When an In atom (bonded to 5 O; to 6 O without the defect; 2.24 Å from the defect) at an O vacancy holding one H (charge +1; as H on metal; the missing O was bonded to 2 In, 1 Ga and 1 Zn; nearest metals Zn at 2.0 Å, In at 2.2 Å, In at 2.3 Å, Ga at 2.5 Å and In at 3.3 Å) in amorphous oxide with a metal composition of In:Ga:Zn = 1:2:1 is calculated with HSE06 on r²SCAN geometries (remark: such values missed their lab check, which had only other elements; a learned potential made the glass), the quadrupole coupling C_Q of ¹¹⁵In is 289 MHz.

We ran transition-state theory on RPBE//r²SCAN+rVV10 on the reaction O-TaCl4* + AlHMe2 → O-TaHCl3* + AlMe2Cl (ligand swap with a co-reactant; following O-H* + TaCl5 → O-TaCl4* + HCl; the grafted Ta is bonded to one O and one OH of the surface) on OH-terminated α-cristobalite SiO2(101), 4.9 single SiOH/nm² (1.63 nm² cell) (remark: not checked against measurements; the saddle may be that of another motion) and found that its log10 of the rate of crossing the barrier in s⁻¹ (from the gas at 1 Torr, per free site, 400 °C) is 1.2.

When one impact of a neutral 50 eV Ar atom on fluorinated monoclinic HfO2(-111) with 18.3 F per nm², after 4.6 exchanges per nm² of O for 2 F (incident along the normal, aimed at a point 0.1 Å from the highest Hf atom, on a line that passes 1.35 Å from F 1.2 Å above the top and 1.67 Å from F 1.0 Å above the top, slab at 0 K) is calculated with PBEsol on r²SCAN geometries (remark: not checked against measurements; a longer run might end differently; one trajectory, not a mean), the lasting energy change (of the relaxed slab and whatever left it, at rest, over the untouched slab and the free projectile) is 3.21 eV.

We ran PBEsol on r²SCAN geometries on one impact of a neutral 50 eV Ar atom on Si(100)-(2×1), with one H on each dimer atom (incident at 75° from the normal, on a line that passes 1.61 Å from H 1.4 Å above the top and 0.75 Å from H 1.4 Å above the top, slab at 0 K, at the moment of the greatest force on the projectile) (remark: not checked against measurements; one trajectory, not a mean) and found that its potential energy (relative to the slab at rest and the projectile far away) is 7.48 eV.

When hydrolytic Hf–N bond scission by H2O in aqueous solution (oxidised hafnium nitride surface modelled as a Hf(OH)3-NHHf(OH)3 cluster) (3 further explicit waters, in pure water, hydrolysis) is calculated with r²SCAN-D4/SMD//B3LYP-D4 (remark: this method missed its lab check; the change with temperature is unreliable; the metal has fewer neighbors than in many solids, so may react far more easily than its film; the metal may hold too few waters; ωB97M-V's barriers on metals are below measured ones; forms with a further bridge, which can be much lower, were left out), the log10 of the Eyring rate per bond in s⁻¹ (80 °C, in pure water) is 3.5 and the log10 of the Eyring rate per bond in s⁻¹ (160 °C, in pure water) is 5.0.

When the gas-phase dissociative electron attachment e⁻ + TeCl(NiPr2) → Te(NiPr2)⁻ + Cl is calculated with ωB97M-V//ωB97X-D3(BJ) (remark: not checked against measurements), the thermochemical threshold energy at 0 K is 1.22 eV.

We ran HSE06 on r²SCAN geometries on an O atom (bonded to 3 In; 2.54 Å from the defect) at interstitial H (charge -1; as H on metal; nearest metals Ga at 1.8 Å, In at 2.1 Å, In at 2.4 Å, In at 3.3 Å and Ga at 3.5 Å) in amorphous ternary oxide containing indium and gallium in a mole ratio of 1 to 2 (remark: such values missed their lab check; a learned potential made the glass; usually not the lowest form at this charge; includes a lasting rearrangement of the glass) and found that its quadrupole coupling C_Q of ¹⁷O is 5.74 MHz.

We ran r²SCAN+rVV10 on rescaled r²SCAN geometries on interstitial F in Ti2AlC (P63/mmc) (under 1 bar each of HF and H2, if no compound forms) (remark: not checked against measurements; beyond the dilute limit, so only a formal value) and found that its log10 of the solubility in F atoms per host atom (100 °C) is 2.9, its log10 of the solubility in F atoms per host atom (400 °C) is -0.5 and its log10 of the solubility in F atoms per host atom (800 °C) is -1.9.

We ran ωB97M-V/SMD//B3LYP-D4 on the aqueous-phase hydrolysis of the In-O linkage by water in the InCl2(H2O)-OIn(OH)2(H2O) cluster representing In2O3 (3 further explicit waters, in pure water, hydrolysis) (remark: this method missed its lab check; the metal has fewer neighbors than in many solids, so may react far more easily than its film; the metal may hold too few waters; ωB97M-V's barriers on metals are below measured ones; forms with a further bridge, which can be much lower, were left out) and found that its gas-phase electronic part of the Gibbs energy barrier at 25 °C is 65.4 kJ/mol, its continuum solvation part of the Gibbs energy barrier at 25 °C is -18.3 kJ/mol, its zero-point part of the Gibbs energy barrier at 25 °C is -7.8 kJ/mol, its thermal enthalpy part of the Gibbs energy barrier at 25 °C is 0.6 kJ/mol and its entropic (-TΔS) part of the Gibbs energy barrier at 25 °C is -2.1 kJ/mol.

When N on O's site with added H near the interface of amorphous HfO2 on amorphous In3GaZn2O8 (0.5 Å into the amorphous In3GaZn2O8 from interface 1) is calculated with HISS (remark: one site in one model; a metastable level in HSE06; the passivant doesn't stay bonded at the defect; includes a wider rearrangement of the stack; the same calculation in HSE06 missed its lab check), the transition level above valence band of amorphous In3GaZn2O8 (+6/+5) is 2.19 eV, the transition level above valence band of amorphous In3GaZn2O8 (+3/+2) is 1.73 eV and the transition level above valence band of amorphous In3GaZn2O8 (+2/+1) is 1.59 eV.

We ran HISS on O vacancy with added F near the amorphous Al2O3/amorphous SiO2 interface (2.6 Å into the amorphous Al2O3 from interface 1) (remark: one site in one model; a nearby site is lower; a lower state of another sort isn't counted; a lower structure may be missing; not checked against measurements) and found that its passivation reaction energy (negative if exothermic) exchanging atoms with F2 molecules (Fermi level at mid-gap of amorphous Al2O3) is -5.88 eV and its passivation reaction energy (negative if exothermic) from HF, releasing 1/2 H2 (Fermi level at mid-gap of amorphous Al2O3) is -2.84 eV.

We ran optB88-vdW//rev-vdW-DF2 on NiCp(NO) adsorbed on Ni-terminated δ-Ni2Si(100) (axes b < a < c) precovered with 2.9 N(CH3)2 per nm² (1.05 nm² cell) (remark: the same calculation in rev-vdW-DF2 missed its lab check on clean surfaces; the layer rearranges into a higher form than its reference, and a lower one may exist; an adsorbate's ring lies on the surface, and has nearly left its metal) and found that its adsorption energy (negative if bound) is -2.15 eV and its change in adsorption energy from the clean surface (positive if weaker) is 0.72 eV.